Computed values

Task: estimate the ωB97M-V//r2SCAN+rVV10 result for the reaction O-Ni(iPr-amd)* + H2 → O-NiH* + HiPr-amd (co-reactant's ligand exchange; following O-H* + Ni(iPr-amd)2 → O-Ni(iPr-amd)* + HiPr-amd; the grafted Ni is bonded to one O and one OH of the surface; iPr-amd = N,N'-diisopropylacetamidinato) on α-cristobalite SiO2(101) with 4.9 single Si-OH groups per nm² (surface supercell of 1.63 nm²) (remark: not checked against measurements; the reference surface isn't in its lowest form; the reference surface relaxed to a lower form; the surface has already gained unpaired spins).
Answer: adsorption energy before reaction (negative if bound) -0.34 eV

Q: What does RPBE//rev-vdW-DF2 give for cleavage of SiHCl3* into SiHCl2* + Cl* on a tetragonal MoSi2(112) slab terminated by Si and pre-covered by 4.0 PF3 per nm² (A = 1.24 nm²) (remark: the layer has a lower arrangement that the search missed; the search may have missed a lower arrangement of the layer; any barrier to entering the layer is left out; only an estimate, as no saddle converged)?
A: The energy of the transition state relative to the gas-phase reactant is 1.76 eV.

Q: What does DFT (PBEsol) give for a single Au adatom on Rh(111) under 3% of biaxial tension (remark: the same calculation in r2SCAN+rVV10 missed its lab check on metal adatoms)?
A: The adsorption energy from the free atom (negative if bound) is -3.448 eV.

Q: What does optB88-vdW//rev-vdW-DF2 give for CH3C(O)CHCHCHCH(ads) on Pt(111) (remark: the same calculation in rev-vdW-DF2 missed its lab check)?
A: The formation energy (against CH4(g), H2O(g) and H2(g)) is 5.31 eV.